Simulation summary

single adsorbed nickel atom on (111)-oriented platinum strained 3% in biaxial tension / r2SCAN+rVV10 (remark: this method missed its lab check on metal adatoms; the slab's magnetism may be an artefact) / adsorption energy from the free atom (negative if bound) -4.237 eV
a single Co adatom on Ir(111) with a quarter monolayer of O / r2SCAN+rVV10 (remark: this method missed its lab check on metal adatoms; the adatom is metastable, as it's lower once it enters or rearranges the surface; functionals disagree on its spin; the added element's arrangement is assumed) / adsorption energy from the free atom (negative if bound) -3.837 eV
Pd adatom on Rh(110) / DFT-PBEsol (remark: the same calculation in r2SCAN+rVV10 missed its lab check on metal adatoms) / adsorption energy from the free atom (negative if bound) -4.506 eV
a single Co adatom on Ru(0001) with Zn in a quarter of its top layer / DFT-PBEsol (remark: the same calculation in r2SCAN+rVV10 missed its lab check on metal adatoms; the added element's arrangement is assumed) / adsorption energy from the free atom (negative if bound) -4.901 eV
single Cu adatom on monolayer WS2 / HSE06+D3(BJ)//r2SCAN+rVV10 (remark: the same calculation in r2SCAN+rVV10 missed its lab check on metal adatoms) / adsorption energy from the free atom (negative if bound) -1.093 eV
single adsorbed platinum atom on (110)-oriented copper strained 1.5% in biaxial tension / RPBE (remark: the same calculation in r2SCAN+rVV10 missed its lab check on metal adatoms) / adsorption energy from the free atom (negative if bound) -4.736 eV
a single Cu adatom on Au(111) under 1.5% of biaxial tension / r2SCAN+rVV10 (remark: this method missed its lab check on metal adatoms) / adsorption energy from the free atom (negative if bound) -3.147 eV
Cu adatom on Ag(100) / RPBE (remark: the same calculation in r2SCAN+rVV10 missed its lab check on metal adatoms) / adsorption energy from the free atom (negative if bound) -2.191 eV
a single Ni adatom on Co(0001) under 1.5% of biaxial compression / RPBE (remark: the same calculation in r2SCAN+rVV10 missed its lab check on metal adatoms) / adsorption energy from the free atom (negative if bound) -3.255 eV